Compound & Case & Method & Remark & net charge of the adsorbed species by Bader analysis [e] & Work function change upon adsorption, ΔΦ [eV] & ω_max of the adsorbate (harmonic) [cm^-1] \\
\hline
SiH3 adsorbed on Br-precovered Mo(321) with 7.2 Br atoms per nm² & slab cell with a surface area of 1.11 nm² & rev-vdW-DF2 & an adsorbed state may be short-lived & -0.46 & 0.06 & 2097 \\
CHOH on CO-precovered Ir(211) (9.1 CO/nm²) & slab cell with a surface area of 1.09 nm² & rev-vdW-DF2 & - & 0.13 & -0.09 & 2994 \\
atomic O adsorbed on Ru(10-15) precovered with 11.8 O per nm² & 1.35 nm² cell & rev-vdW-DF2 & the layer rearranges into a higher form than its reference, and a lower one may exist; the search may have missed a lower arrangement of the layer & -0.73 & 0.18 & 573 \\
CH3CHOH on Cp-precovered Rh(111) (1.9 Cp/nm²) & slab cell with a surface area of 1.57 nm² & rev-vdW-DF2 & - & -0.13 & -0.11 & 3341 \\